tin tungstate (Cmmm) | r²SCAN shifted to the HSE06 gap | index of refraction for a-polarized light (589 nm): 2.23 | refractive index n along [010] at λ = 589 nm: 2.45 | n (E ∥ c, λ = 589 nm): 3.35
RbKHgZnAs$_{2}$ (P3m1) | r²SCAN+rVV10 | real part of the relative permittivity at 633 nm: 8.9 | imaginary dielectric function ε$_{2}$(633 nm): 3.6
Nb$_{3}$Mn$_{8}$Rh (P3m1) | r2SCAN meta-GGA | principal EFG component V$_{zz}$ at the Rh site: -1.47 ×10²¹ V/m² | η of the EFG at Rh: 0.06
Y2SbTe (R3m) | r²SCAN+rVV10 | wavelength of the reflectance dip: 720 nm | dip reflectance: 26 %
Ba$_{2}$YZrO$_{6}$ (Fm$\bar{3}$m) | r2SCAN meta-GGA | plasma frequency ω$_{p}$: 1.87 eV | Fermi-surface rms average of v$_{F}$: 2.08 ×10⁵ m/s | λ × ρ$_{0}$: 30.4 ×10⁻¹⁶ Ω m² | charge-current spin polarization P$_{j}$: -100 %
SrMg$_{4}$In$_{4}$ (P4$_{2}$/nmc) | r2SCAN meta-GGA | magnitude of e²qQ/h at the Mg site: 2.95 MHz | highest pure quadrupole resonance frequency of magnesium: 0.850 MHz | principal EFG component V$_{zz}$ at the In site: -11.0 ×10²¹ V/m² | η of the EFG at In: 0.77 | magnitude of e²qQ/h at the In site: 205 MHz | highest pure quadrupole resonance frequency of indium: 32.5 MHz
rubidium arsenate (Pnma) | r2SCAN meta-GGA | electron effective mass m$_{e}$* along the c direction: 0.44 m_e | effective electron mass in the a direction: 0.46 m_e | electron m* (∥ b): 0.47 m_e
CaCu6Ga12 (R-3m) | r2SCAN meta-GGA | interband ε$_{2}$ at 3 eV: 11 | interband ε$_{2}$ at 5 eV: 5.1
C$_{16}$H$_{8}$Br$_{4}$I$_{3}$S$_{12}$ (P$\bar{1}$) | r²SCAN+rVV10 | nearest-neighbour bond length d(C–H): 1.09 Å | shortest C–C bond length: 1.34 Å | nearest-neighbour bond length d(C–S): 1.73 Å | nearest-neighbour bond length d(C–Br): 1.86 Å | shortest I–I bond length: 2.92 Å
Ba$_{5}$Sr$_{7}$ (C2/m) | r2SCAN meta-GGA | bulk elastic modulus: 10 GPa
La7Co2Bi3 (Cmmm) | r²SCAN+rVV10 | lanthanum 5d density of states at the Fermi energy per eV per lanthanum atom: 0.74 | lanthanum 4f density of states at the Fermi energy per eV per lanthanum atom: 0.089 | cobalt 3d density of states at the Fermi energy per eV per cobalt atom: 0.27 | bismuth 6s density of states at the Fermi energy per eV per bismuth atom: 0.010 | bismuth 6p density of states at the Fermi energy per eV per bismuth atom: 0.095
Ba$_{3}$Zn$_{3}$In$_{2}$ (Cmcm) | r2SCAN meta-GGA | average Ba Bader charge: 1.11 e | average Zn Bader charge: -0.63 e | average In Bader charge: -0.72 e
Ag$_{4}$Te$_{3}$S$_{8}$ (R$\bar{3}$m) | r2SCAN meta-GGA | real part of the relative permittivity at 633 nm: 16 | imaginary dielectric function ε$_{2}$(633 nm): 12
LuNiSn (Pnma) | r2SCAN meta-GGA | calculated fundamental gap including spin–orbit effects: 0.00 eV
CaLa$_{3}$Rh$_{8}$ (R3m) | r2SCAN meta-GGA | calcium 3d density of states at the Fermi energy per eV per calcium atom: 0.17 | lanthanum 5d density of states at the Fermi energy per eV per lanthanum atom: 0.36 | lanthanum 4f density of states at the Fermi energy per eV per lanthanum atom: 0.040 | rhodium 4d density of states at the Fermi energy per eV per rhodium atom: 0.67
In2TaNb2S6 (R32) | r²SCAN+rVV10 | interband ε$_{2}$ at 3 eV: 13 | interband ε$_{2}$ at 5 eV: 13